Computed values

Co2Au10InSn3 (Cm) / PET-OMat-S (machine-learned potential) / cell volume per atom 18.7 Å3/atom